{"formula": "2H-WS2", "sg": "P63/mmc", "case": "C on S's site next to C on S's site, 2H polytype, at the measured lattice, charge -1, D3h symmetry", "xc": "GGA-PBEsol", "bond length C-C (at the defect) [Å]": 1.733}
{"formula": "amorphous phase of In-Ga-Zn-O with 3:1:1 cation stoichiometry", "case": "In atom (bonded to 6 O; 3.95 Å from the defect) at an O vacancy holding two H (charge 0; as two H on metals; the missing O was bonded to 1 In and 2 Ga; nearest metals Ga at 2.0 Å, Ga at 2.2 Å, In at 2.7 Å, In at 3.4 Å and In at 3.6 Å)", "xc": "LAK on r2SCAN geometries", "remark": "such values missed their lab check, which had only other elements; a learned potential made the glass", "quadrupole coupling C_Q of ¹¹⁵In [MHz]": 162}
{"formula": "orthorhombic molybdenum mononitride", "sg": "No. 62", "case": "interstitial He diffusion", "xc": "RPBE on rescaled r2SCAN geometries", "remark": "not checked against measurements", "migration barrier for diffusion in three dimensions (without zero-point energy) [eV]": 1.50, "migration barrier for diffusion in three dimensions (with zero-point energy from r2SCAN) [eV]": 1.47}
{"formula": "ZrSiO4", "sg": "I41/amd", "case": "Y on Zr's site next to interstitial H, charge -1, spin 1/2, about C1 symmetry, nucleus: Zr with 8 O at 2.16 to 2.35 Å and 1 H at 2.55 Å, with the most spin", "xc": "r2SCAN on HSE06 geometries", "remark": "hardly checked against measurements for such a metal; this charge is never the stable one; much of the isotropic part may be the PAW potential's error; the isotropic part is numerically unsure by about 3 MHz; the orbital term is left out, and may be large; the isotropic part lacks core polarization; in a test radical the isotropic part was over 25% off the all-electron value", "isotropic ⁹¹Zr hyperfine coupling a [MHz]": 169}
{"formula": "gaseous AlH(OEt)", "case": "name: ethoxohydridoaluminium", "xc": "G0W0@ωB97X-D3(BJ)//ωB97X-D3(BJ)", "remark": "not checked against measurements", "binding energy of occupied level 13 (counted from the highest, with levels of like energy grouped) [eV]": 24.1, "binding energy of occupied level 14 (counted from the highest, with levels of like energy grouped) [eV]": 30.5}
{"formula": "CH2F2 adsorbed on Rh(100)", "xc": "detailed balance with unit sticking on r2SCAN+rVV10//rev-vdW-DF2", "remark": "the same calculation in rev-vdW-DF2 missed its lab check on binding energies", "log10 of the desorption rate constant in s⁻¹ (200 °C)": 11.6, "log10 of the desorption rate constant in s⁻¹ (300 °C)": 12.0, "log10 of the desorption rate constant in s⁻¹ (400 °C)": 12.3}
{"formula": "hexagonal lanthanum sesquioxide", "sg": "No. 164", "case": "Cr_La center, net spin 3 μB at charge 0 and 4 μB at charge -1", "xc": "r²SCAN", "remark": "the carrier changes its orbital on the way; one vibration describes it poorly; the host also self-traps holes; from an extrapolated curve; such barriers missed their lab check, and real ones can be far lower", "classical capture barrier from the configuration-coordinate curves (hole capture at charge -1) [eV]": 0.55}
{"formula": "normal Ga-O bond in the near-interface region of Al2SiO5 on GaN(0001)", "case": "0.1 Å into the amorphous Al2SiO5 from interface 1, the Ga face, (0001), of GaN against Al2SiO5, total charge 0, reaction: Ga-O + H2 → Ga-H + H-O", "xc": "r²SCAN", "remark": "one path at one site in one model; not checked against measurements", "forward barrier [eV]": 1.21}
{"formula": "hexagonal vanadium disilicide", "sg": "No. 180", "case": "C40 structure, in tension along [2-1-10], other stresses relaxed", "xc": "r²SCAN", "remark": "run without spin, though a magnetic state lies lower at the highest stress", "distance between the Si-Si neighbours that the load stretches most (at 12.5% tensile strain) [Å]": 2.956, "distance between the Si-Si neighbours that the load stretches most (at 15% tensile strain) [Å]": 3.027, "distance between the Si-Si neighbours that the load stretches most (at 17.5% tensile strain) [Å]": 3.102, "distance between the Si-Si neighbours that the load stretches most (at 20% tensile strain) [Å]": 3.177, "distance between the Si-Si neighbours that the load stretches most (at 22.5% tensile strain) [Å]": 3.264}
{"formula": "β-ZrF4(100) decorated with a single ZrF4 unit", "case": "ligand transfer F* + BCl3 → Cl* + BFCl2, which hands Cl to the added Zr atom (originally bonded to 6 F), 1.54 nm² cell", "xc": "transition-state theory on rev-vdW-DF2//r2SCAN+rVV10", "remark": "r2SCAN+rVV10 missed its lab check on barriers", "log10 of the rate of crossing the barrier in s⁻¹ (from the gas at 1 Torr, per free site, 150 °C)": 2.2, "log10 of the rate of crossing the barrier in s⁻¹ (from the gas at 1 Torr, per free site, 250 °C)": 2.0, "log10 of the rate of crossing the barrier in s⁻¹ (from the gas at 1 Torr, per free site, 350 °C)": 1.8}
{"formula": "Si on Ga's site near the interface of SiO2 on the polar faces of GaN", "case": "3.3 Å into the GaN from interface 1, the Ga face, (0001), of GaN against SiO2, at a site bonded to 4 N", "xc": "HSE", "remark": "one site in one model; this method missed its lab check", "isotropic Ga-69 hyperfine coupling of the atom with the most spin (charge state 0) [MHz]": 3950.8}
{"formula": "hydroxylated (-111) surface of monoclinic ZrO2 with 4.5 bridging OH groups per nm²", "case": "C atom (bonded to 3 H and C; one of 4 alike) of intact adsorbed SiH2(NEt2)2, coverage 0.75 per nm²", "xc": "HSE06 ΔSCF on r2SCAN+rVV10 geometries", "remark": "its lab check passed, but had no case like this; a bond of the surface opens", "core-level C 1s binding energy (from the vacuum level of the adsorbate-free surface, calibrated to one measured line) [eV]": 289.59}